DFT results

MgRhAl₄ (space group Pmma) by DFT-r2SCAN -> mean interband ε″ (800–2500 nm) 35
Mg₃Ga₂ (space group R-3c) by DFT-r2SCAN -> mean interband ε″ (800–2500 nm) 33